Simulation summary

Within r²SCAN on HSE06 geometries, substitutional Cu in diamond cubic Si (Fd-3m) (charge -2, spin 1/2, about Cs symmetry, nucleus: Si with 4 Si at 2.36 to 2.37 Å, 5.72 Å from the atom with the most spin, mean of 2 alike) is found to have a local spin population from Voronoi analysis of 0.038 electrons.